Se vacancy with added 2 H near the interface of amorphous HfO2 on monolayer WSe2, at a depth of 1.6 Å in single-layer WSe2 from interface 1 | r2SCAN+rVV10 (remark: one site in one model; shallow levels aren't counted) | q_stable at E_F = E_V(monolayer WSe2) 2 e | energetically favored charge state for a Fermi energy at the bottom of the conduction band of single-layer WSe2 -2 e